amorphous form of InGaZnO$_{4}$, O vacancy (charge +1; the missing O was bonded to 1 In and 2 Ga; nearest metals Ga at 2.2 Å, In at 2.3 Å, Ga at 2.9 Å, In at 2.9 Å and Zn at 3.6 Å) / HSE06 on r2SCAN geometries (remark: not checked against measurements; a learned potential made the glass; this form is never the stable one in HSE06) / RMS field spread σ$_{B}$ of the whole In, Ga and H EPR hyperfine pattern about its center of gravity 199.6 mT / standard deviation of the full EPR spectrum due to In, Ga and H hyperfine splittings excluding the largest-contributing nucleus 51.2 mT / PR_spin (fraction of cell, ≈170 atoms) 0.047
amorphous 2:3:1 indium-gallium-zinc oxide, O vacancy (charge +1; the missing O was bonded to 1 In, 2 Ga and 1 Zn; nearest metals Ga at 1.8 Å, Ga at 2.3 Å, In at 2.3 Å, Zn at 2.8 Å and Ga at 3.4 Å) / HSE06 on r2SCAN geometries (remark: not checked against measurements; a learned potential made the glass; this form is never the stable one in HSE06) / RMS field spread σ$_{B}$ of the whole In, Ga and H EPR hyperfine pattern about its center of gravity 97.8 mT / standard deviation of the full EPR spectrum due to In, Ga and H hyperfine splittings excluding the largest-contributing nucleus 64.5 mT / PR_spin (fraction of cell, ≈170 atoms) 0.037
amorphous 4:2:3 indium-gallium-zinc oxide, interstitial H (charge 0; as H on metal; nearest metals Zn at 1.7 Å, In at 2.4 Å, Zn at 3.0 Å, In at 3.2 Å and Zn at 3.2 Å) / DFT-r2SCAN (remark: not checked against measurements; a learned potential made the glass; the structure isn't a minimum in HSE06; this form is never the stable one in HSE06) / RMS field spread σ$_{B}$ of the whole In, Ga and H EPR hyperfine pattern about its center of gravity 20.2 mT / standard deviation of the full EPR spectrum due to In, Ga and H hyperfine splittings excluding the largest-contributing nucleus 13.3 mT / PR_spin (fraction of cell, ≈170 atoms) 0.039
amorphous In-Zn oxide (In:Zn = 1:2), O vacancy (charge +1; the missing O was bonded to 2 In and 1 Zn; nearest metals Zn at 1.7 Å, In at 1.8 Å, In at 2.3 Å, In at 3.3 Å and Zn at 3.6 Å) / HSE06 on r2SCAN geometries (remark: not checked against measurements; a learned potential made the glass; this form is never the stable one in HSE06) / RMS field spread σ$_{B}$ of the whole In, Ga and H EPR hyperfine pattern about its center of gravity 247.9 mT / standard deviation of the full EPR spectrum due to In, Ga and H hyperfine splittings excluding the largest-contributing nucleus 6.8 mT / PR_spin (fraction of cell, ≈160 atoms) 0.056
non-crystalline In-Zn oxide of metal composition In:Zn = 5:1, O vacancy (charge +1; the missing O was bonded to 3 In; nearest metals In at 2.1 Å, In at 2.5 Å, In at 2.6 Å, In at 3.1 Å and In at 3.3 Å) / LAK on r2SCAN geometries (remark: not checked against measurements; a learned potential made the glass; it may ionize in a larger cell; this form is never the stable one in HSE06) / RMS field spread σ$_{B}$ of the whole In, Ga and H EPR hyperfine pattern about its center of gravity 382.0 mT / standard deviation of the full EPR spectrum due to In, Ga and H hyperfine splittings excluding the largest-contributing nucleus 36.6 mT / PR_spin (fraction of cell, ≈170 atoms) 0.051
amorphous 1:2:1 indium-gallium-zinc oxide, O vacancy (charge +1; the missing O was bonded to 1 In and 2 Ga; nearest metals Ga at 1.6 Å, Ga at 2.8 Å, In at 2.8 Å, In at 2.9 Å and Zn at 3.2 Å) / DFT-r2SCAN (remark: not checked against measurements; a learned potential made the glass; this form is never the stable one in HSE06) / RMS field spread σ$_{B}$ of the whole In, Ga and H EPR hyperfine pattern about its center of gravity 128.9 mT / standard deviation of the full EPR spectrum due to In, Ga and H hyperfine splittings excluding the largest-contributing nucleus 21.6 mT / PR_spin (fraction of cell, ≈170 atoms) 0.023
non-crystalline In-Zn oxide of metal composition In:Zn = 1:3, interstitial H (charge 0; as H on metal; nearest metals Zn at 1.7 Å, Zn at 1.9 Å, In at 2.1 Å, In at 2.7 Å and Zn at 3.1 Å) / LAK on r2SCAN geometries (remark: not checked against measurements; a learned potential made the glass; the structure isn't a minimum in HSE06; this form is never the stable one in HSE06) / RMS field spread σ$_{B}$ of the whole In, Ga and H EPR hyperfine pattern about its center of gravity 17.4 mT / standard deviation of the full EPR spectrum due to In, Ga and H hyperfine splittings excluding the largest-contributing nucleus 13.0 mT / PR_spin (fraction of cell, ≈150 atoms) 0.068
amorphous 2:1:1 indium-gallium-zinc oxide, O vacancy holding one H (charge 0; as H on metal; the missing O was bonded to 1 In, 1 Ga and 1 Zn; nearest metals Zn at 2.0 Å, Ga at 2.2 Å, In at 2.2 Å, Ga at 3.0 Å and Zn at 3.5 Å) / HSE06 on r2SCAN geometries (remark: not checked against measurements; a learned potential made the glass; the structure isn't a minimum in HSE06; it may ionize in a larger cell; this form is never the stable one in HSE06) / RMS field spread σ$_{B}$ of the whole In, Ga and H EPR hyperfine pattern about its center of gravity 116.6 mT / standard deviation of the full EPR spectrum due to In, Ga and H hyperfine splittings excluding the largest-contributing nucleus 18.4 mT / PR_spin (fraction of cell, ≈170 atoms) 0.028
amorphous 1:1:2 indium-gallium-zinc oxide, O vacancy (charge +1; the missing O was bonded to 2 In and 2 Zn; nearest metals Zn at 2.0 Å, In at 2.1 Å, In at 2.3 Å, Zn at 2.5 Å and In at 3.2 Å) / DFT-r2SCAN (remark: not checked against measurements; a learned potential made the glass; this form is never the stable one in HSE06) / RMS field spread σ$_{B}$ of the whole In, Ga and H EPR hyperfine pattern about its center of gravity 191.4 mT / standard deviation of the full EPR spectrum due to In, Ga and H hyperfine splittings excluding the largest-contributing nucleus 79.2 mT / PR_spin (fraction of cell, ≈160 atoms) 0.108
amorphous form of Ga$_{2}$O$_{3}$, interstitial H (charge 0; with a neutral H atom or a hole on O) / LAK on r2SCAN geometries (remark: not checked against measurements; a learned potential made the glass; such forms are almost never the stable ones; some sites aren't minima in HSE06; some sites ionize in HSE06) / SD of the complete ESR hyperfine pattern from In, Ga and H (7-site average) 20.7 mT / lowest root-mean-square width of the overall ESR hyperfine envelope from In, Ga and H nuclei among 7 sites 16.5 mT / highest root-mean-square width of the overall ESR hyperfine envelope from In, Ga and H nuclei among 7 sites 24.6 mT / spread in overall ESR rms width from combined In, Ga and H hfs (1σ over 7 sites) 3.5 mT
amorphous In-Ga oxide (In:Ga = 2:1), O vacancy (charge +1; the missing O was bonded to 2 In and 2 Ga; nearest metals Ga at 1.8 Å, In at 2.5 Å, Ga at 2.6 Å, In at 2.8 Å and Ga at 3.4 Å) / HSE06 on r2SCAN geometries (remark: not checked against measurements; a learned potential made the glass; it may ionize in a larger cell; this form is never the stable one in HSE06) / RMS field spread σ$_{B}$ of the whole In, Ga and H EPR hyperfine pattern about its center of gravity 108.1 mT / standard deviation of the full EPR spectrum due to In, Ga and H hyperfine splittings excluding the largest-contributing nucleus 28.7 mT / PR_spin (fraction of cell, ≈180 atoms) 0.025
amorphous form of In$_{2}$O$_{3}$, O vacancy (charge +1; the missing O was bonded to 4 In; nearest metals In at 1.9 Å, In at 2.2 Å, In at 2.3 Å, In at 2.6 Å and In at 3.6 Å) / DFT-r2SCAN (remark: not checked against measurements; a learned potential made the glass; it may ionize in a larger cell; this form is never the stable one in HSE06) / RMS field spread σ$_{B}$ of the whole In, Ga and H EPR hyperfine pattern about its center of gravity 225.8 mT / standard deviation of the full EPR spectrum due to In, Ga and H hyperfine splittings excluding the largest-contributing nucleus 87.2 mT / PR_spin (fraction of cell, ≈180 atoms) 0.077